Simulation summary

At the r2SCAN+rVV10 level, Ti(OMe)4 adsorbed on α-cristobalite SiO2(101) with 4.9 single silanols per nm² (molecular adsorption, coverage 0.61 nm⁻²) shows a minimum H-bond length, surface O-H···O (H···acceptor distance) of 1.76 Å, a largest-magnitude change in Ti-O bond length on adsorption (signed) of 0.059 Å and a largest-magnitude change in C-O bond length on adsorption (signed) of 0.035 Å. At the r2SCAN+rVV10 level, ethylene glycol adsorbed on hydroxylated α-Al2O3(0001), with 15.3 bridging OH per nm² (molecular adsorption, coverage 0.73 nm⁻²) shows a H-bond distance (shortest), adsorbate O-H donor, H···O acceptor of 1.69 Å and a largest-magnitude change in O-H bond length on adsorption (signed) of 0.028 Å.